Computed values

compound & method & remark & thermodynamic threshold (T = 0 K) [eV] \\
\hline
Br⁻ + SnHBr$_{2}$⁺ ion-pair channel of gas-phase SnHBr$_{3}$ under electron impact & r2SCAN-D4//ωB97X-D3(BJ) & not checked against measurements & 7.83 \\
appearance of F⁺ from gaseous HfF(OH)$_{2}$ under electron impact (co-products: Hf(OH)$_{2}$ + 2 e⁻) & r2SCAN-D4//ωB97X-D3(BJ) & not checked against measurements & 24.71 \\